Calculated properties

Within r2SCAN+rVV10, the etch step *InF + HF(g) → *InF-F + H (on 1 P), where F is shared with In (HF splitting its H-F bond; once the site has reacted with 1 HF) on clean (110) surface of InP (1.47 nm² surface cell) is found to have a bond distance of the new In–F bond in the final state of 2.32 angstrom.